At the PET-OMat-S (machine-learned potential) level, C14 ScOs2(10-10) surface (4.5 Å thick) shows a surface energy of 2.41 J/m2. According to DFT-LDA, RuAl (P4/mmm) (under +3% of biaxial strain in the (001) plane) has a density of states within about 0.4 eV of the Fermi level of 0.759 states/eV per atom. At the HSE06 hybrid DFT level, zincblende Si0.5Ge0.5 shows a calculated band gap of 1.10 eV. Experimentally, Si0.5Ge0.5 (alloy, amorphous) has an optical gap of 1.45 eV (film, hydrogenated a-Si,Ge:H, about 50 at.% Ge, glow discharge, Tauc plot). At the RPBE+D3 level, ordered HgSe0.5S0.5 (No. 115) shows a volume of 28.2 Å³/atom. At the MACE-MPA-0 (machine-learned potential) level, NiAgAl2 (No. 160) (remark: without LO-TO splitting) shows a highest zone-center phonon of 306 cm-1. At the r2SCAN meta-GGA level, the (110) surface of CuSn4 (Ccce) (11.3 Å film) (remark: doubtful: it includes the strain energy of another functional's geometry) shows a surface energy of 0.43 J/m2. At the r2SCAN meta-GGA level, a neutral H interstitial in TiRu2NbO8 (No. 65) (24-site supercell) shows a density of states within about 0.4 eV of the Fermi level of 0.314 states/eV per atom, a spin polarisation near the Fermi level of -75.39 %, a net spin moment of the cell of 4.999 μB and a largest spin moment on one atom of 0.809 μB. At the r2SCAN meta-GGA level, ordered Sn0.5Ge0.5N(010) surface (No. 46) (11.5 Å thick) shows a mean distance to the nearest neighbour of 1.921 Å, a distance between the film's outermost nuclei of 9.762 Å and a shortest distance between two atoms of 1.730 Å.